1. amorphous InGaZnO4 (cooled at 3 K/ps), Zn atom (bonded to 4 O at 1.93 to 2.13 Å) (the lower in coupling of 2 such), defect-free, quenched sample 2: r2SCAN (remark: such values missed their lab check; a learned potential made the glass) ⁶⁷Zn NQCC (C_Q) 22.1 MHz, quadrupolar asymmetry parameter ηQ 0.51
2. amorphous In-Ga-Zn oxide (In:Ga:Zn = 1:1:2), Zn atom (bonded to 4 O at 1.95 to 2.05 Å) (the lower in coupling of 2 such), defect-free, quenched sample 1: r2SCAN (remark: such values missed their lab check; a learned potential made the glass) ⁶⁷Zn NQCC (C_Q) -17.9 MHz, quadrupolar asymmetry parameter ηQ 0.09
3. amorphous In-Ga-Zn oxide (In:Ga:Zn = 1:1:4), Zn atom (bonded to 4 O at 1.89 to 2.42 Å), defect-free, quenched sample 4: r2SCAN (remark: such values missed their lab check; a learned potential made the glass) ⁶⁷Zn NQCC (C_Q) 41.7 MHz, quadrupolar asymmetry parameter ηQ 0.34
4. amorphous In-Zn mixed oxide with a molar In-to-Zn ratio of 1:3, Zn atom (bonded to 4 O; 3.89 Å from the defect) at an O vacancy (charge 0; the missing O was bonded to 1 In and 3 Zn; nearest metals Zn at 1.7 Å, Zn at 1.9 Å, In at 2.2 Å, Zn at 2.4 Å and Zn at 3.1 Å): HSE06 on r2SCAN geometries (remark: such values missed their lab check; a learned potential made the glass; it may ionize in a larger cell; the sign means little, as η is near 1) ⁶⁷Zn NQCC (C_Q) -16.4 MHz